Calculated properties

compound; symmetry; method; remark; mean electron mass [m_e]
LiPZn; P63mc; optPBE-vdW; -; 0.14
LaAuO3; P21/m; GGA-PBEsol; doubtful; 1.90
AgBr2Cs; R-3m; GGA-PBEsol; -; 0.28
CdK2STe2Zn; Cm; TASK; -; 0.41
CsHF2; R-3m; vdW-DF; -; 0.52
AlHfIrMg; F-43m; TM; -; 1.28
BeCN2; I-4m2; optB86b-vdW; -; 0.77
ordered Cd0.5Zn0.5Se0.25Te0.75; Pmm2; r²SCAN; -; 0.10
FH2Na3; Immm; AK13; -; 0.71
ordered CuIn0.5Al0.5SeS; P1; DFT-LDA; -; 0.10
CsORb; F-43m; DFT-LDA; -; 0.33
Cs2Mg2Si2O7; P-31m; r²SCAN; -; 0.39
S4SnZn2; I-4; DFT-LDA; -; 0.19
AgInP2SSe5; P1; r2SCAN+D3(BJ); -; 0.24
HfZrTi2S8; P3m1; MGGAC; -; 1.05
AgO4TaTl2; Cm; r²SCAN; -; 0.65
ordered Mg0.25Cd0.25Hg0.5S; Cm; r²SCAN; -; 0.11
Cl2Cs2F4Se; I4/m; GGA-PBEsol; doubtful; 2.01
BrClH2Na4O2; Pm; mTASK; -; 0.48
AlBa2NbO6; Fm-3m; GGA-PBEsol; doubtful; 0.96
YInO2S; P4mm; r²SCAN; -; 0.27
Br4H2KTl; I422; GGA-PBEsol; doubtful; 0.40
ordered Sc0.8In0.2N; I4/m; r²SCAN; -; 0.52
NaLi3Te2; P-4m2; rMGGAC; doubtful; 0.40